1. GdLi8O6 in R-3: r²SCAN spontaneous magnetization 0.49 T, spin polarization at the Fermi level 100 %
2. Pd8V2Si in Immm: r²SCAN ω_p 2.63 eV, Fermi-surface rms average of v_F 2.43 ×10⁵ m/s, product of resistivity and mean free path 19.7 ×10⁻¹⁶ Ω m², lowest plasma frequency ω_p 1.58 eV, maximum plasma frequency 3.63 eV, ρ × λ (best axis) 12.9 ×10⁻¹⁶ Ω m²
3. BaMo2O16P4 in P21/c: r²SCAN+U Mo NQCC (absolute value) 2.38 MHz, highest NQR transition frequency for Mo 0.646 MHz
4. Bi3Te2Se2 in C2/m: r²SCAN+rVV10 barycentre of the filled part of the Te 5p band referenced to the Fermi energy -3.20 eV, 4p-projected electron count per Se site in the occupied bands 4.5, barycentre of the filled part of the Se 4p band referenced to the Fermi energy -3.58 eV
5. AlLaGe in P63/mmc: r²SCAN E_f -0.8 eV/atom
6. WMn2Ge in I4/mmm: r²SCAN real part of the dielectric constant at a wavelength of 633 nm 2.8, ε_2 at 633 nm 28
7. RuNi3V4Zr4 in Amm2: r²SCAN average QTAIM atomic volume of Zr 15.0 Å^3, average QTAIM atomic volume of V 13.9 Å^3, average QTAIM atomic volume of Ni 15.8 Å^3, average QTAIM atomic volume of Ru 23.1 Å^3
8. La2AgC in Cmcm: r²SCAN ε″ (interband, 0.5 eV) 27, ε″ (interband, 0.75 eV) 15, ε″ (interband, 1 eV) 14, ε″ (interband, 1.25 eV) 15, ε″ (interband, 1.5 eV) 21, ε″ (interband, 2 eV) 22
9. Ba2Co4Si5 in Cmcm: r²SCAN EFG V_zz (Ba) 19.9 ×10²¹ V/m², η of the EFG at Ba 0.17, Ba NQCC (absolute value) 114 MHz, highest NQR transition frequency for Ba 57.2 MHz
10. Sr3Mg11 in Immm: r²SCAN unscreened Drude plasma energy 3.81 eV, minimum unscreened plasma energy over polarizations 3.50 eV, lowest plasmon energy 9.67 eV, localised surface plasmon Q factor (−ε_1/ε_2) for 633 nm light 1.3, solar absorptance α_s (opaque) 23 %, visible light transmission (VLT) through a 10 nm film 33 %
11. HPC-Bi2O3: r²SCAN CBM effective mass 0.44 m₀
12. Al12Pd7Y2 in P-6: r²SCAN E_f -0.8 eV/atom
13. Re3NiLa5O16 in P-1: r²SCAN+U CBM effective mass 13.00 m₀
14. NbNiCu in P-6m2: r²SCAN average volume per atom 13 Å³/atom
15. Ag2Ba3Te4 in C2/m: r²SCAN+rVV10 44 component of the elastic stiffness tensor in Voigt notation 14.5 GPa, 55 component of the elastic stiffness tensor in Voigt notation 20.9 GPa, 66 component of the elastic stiffness tensor in Voigt notation 18.7 GPa, 15 component of the elastic stiffness tensor in Voigt notation -2.4 GPa, 25 component of the elastic stiffness tensor in Voigt notation 1.6 GPa, 35 component of the elastic stiffness tensor in Voigt notation -4.4 GPa
16. Sn2GaY6 in P-62m: r²SCAN fractional change in magnetic moment per fractional change in volume 0.12, bulk modulus of elasticity 61.3 GPa